Calculated properties

compound	space group	system	method	remark	result
dissociation of adsorbed CH2NH into adsorbed CH2N and H on the Si/Ti-terminated Ti5Si3(0001) surface	-	-	optB88-vdW//rev-vdW-DF2	the same calculation in rev-vdW-DF2 missed its lab check; the program warned about an electronic state	reaction barrier measured from the adsorbed reactant 0.58 eV; apparent activation energy relative to the gas-phase reactant -2.16 eV
OH-terminated α-cristobalite SiO2(101) with 4.9 single Si-OH groups per nm²	-	band of the antisymmetric C-H stretch of CH3 bonded to C (2 modes per cell) at the reacting site before the step O-Ru(EtCp)* + N2H4 → O-Ru(NHNH2)* + EtCpH (earlier: Ru(EtCp)(dmpd) binds at O-H and loses dmpd as Hdmpd; dmpd = 2,4-dimethylpentadienyl), 1.6 nm² surface cell	DFT (PBEsol)	such values missed their lab check in r2SCAN+rVV10; another conformer than in r2SCAN+rVV10	intensity-weighted average harmonic wavenumber 3033 cm^-1
pre-reactive complex for gas-phase ligand exchange between Rh(CH2CHCH2)(CO)2 and In(CH3)3 to form Rh(CH3)(CO)2 and In(CH2CHCH2)(CH3)2	-	singlet state	PBE0-D3(BJ)//ωB97X-D3(BJ)	not checked against measurements	enthalpy relative to the separated reactants at 298 K -46.1 kJ mol⁻¹
MgO	Fm-3m	Sn on Mg's site, net spin 0 μB at charge +2 and 1 μB at charge +1	HSE06 hybrid DFT	one charge is never the lowest (negative U)	configuration coordinate displacement ΔQ for the +2/+1 transition 1.32 amu^½ Å; maximum atomic displacement between charge states +2 and +1 0.13 Å
one Ne atom on free-standing graphene with a four-atom hole (one C and its three neighbours)	-	at the transition state for permeation	HSE06-D3(BJ) on r2SCAN+rVV10 geometries	the spin state depends on the k-mesh	net spin moment 2 μ_B
germanium	-	substitutional Pt atom, at the measured lattice, charge +1, spin 1/2, about C3v symmetry, nucleus: Ge with 4 Ge at 2.45 Å, 6.14 Å from the atom with the most spin, mean of 3 alike	HSE06 hybrid DFT	sensitive to the k-mesh; rough, as it's sensitive to the k-mesh; the isotropic part lacks core polarization	isotropic hyperfine coupling A_iso of the ⁷³Ge nucleus -15.5 MHz; anisotropic ⁷³Ge hyperfine coupling constant b (A∥ = a + 2b) -1.34 MHz
single silver adatom at an A-type step, with its square microfacet, on Au(111)	-	-	transition-state theory on r2SCAN+rVV10	this method missed its lab check on barriers; the prefactor is assumed, and may be tenfold off	exchange-mediated step-descent rate per path, 25 °C 4.1e+07 s⁻¹; exchange-mediated step-descent rate per path, 100 °C 3.3e+08 s⁻¹; exchange-mediated step-descent rate per path, 250 °C 3.5e+09 s⁻¹; exchange-mediated step-descent rate per path, 400 °C 1.3e+10 s⁻¹
orthorhombic (Pca2_1) Hf0.5Zr0.5O2(001) ferroelectric capacitor with Mo(110) electrodes at zero bias	-	8 cation planes thick, ordered alloy, bcc Mo strained to fit the film, abrupt single-domain model, polarization counted from cubic fluorite, with Nb in place of the metal of the electrode's first plane at its top interface, polarized toward the top interface, planes counted from the interface that the polarization points away from	r2SCAN+rVV10	not checked against measurements	layer-averaged cation Bader charge (cation layer 7) 2.66 e; layer-averaged cation Bader charge (cation layer 8) 2.17 e
the reaction (Cp)* → cyclo[CCHCHCHCH]* + H* on Si-terminated Mo5Si3(110)	-	-	harmonic transition-state theory on r2SCAN+rVV10//rev-vdW-DF2	the same calculation in rev-vdW-DF2 missed its lab check on barriers	log₁₀ of the forward rate constant kf (s⁻¹) at 200 °C 6.3; log₁₀ of the forward rate constant kf (s⁻¹) at 300 °C 7.5; log₁₀ of the forward rate constant kf (s⁻¹) at 400 °C 8.4; log10 of the reverse reaction rate per site in s⁻¹ at unit coverages and 300 °C 2.7
TiSi	Pnma	interstitial S, most stable site, S next to 4 Ti and 4 Si, S taken from S2 gas	r2SCAN meta-GGA	not checked against measurements	solution energy without ZPE correction 2.43 eV; dissolution energy including zero-point vibrational energy 2.47 eV
a-InGaZnO (In:Ga:Zn = 5:1:3)	-	In atom (bonded to 5 O at 2.08 to 2.32 Å) (the higher in coupling of 2 such), quenched sample no. 6, free of defects	r2SCAN meta-GGA	such values missed their lab check, which had only other elements; a learned potential made the glass	¹¹⁵In C_Q 291 MHz; electric-field-gradient (EFG) asymmetry η 0.33
bare Cu(111)	-	C atom (bonded to 2 H, N and C) of intact adsorbed (3-aminopropyl)triethoxysilane, coverage 0.67 per nm²	PBEsol ΔSCF on r2SCAN+rVV10 geometries	its lab check passed, but had no case like this	C 1s BE (vs. EF, one-point calibration to experiment) 285.74 eV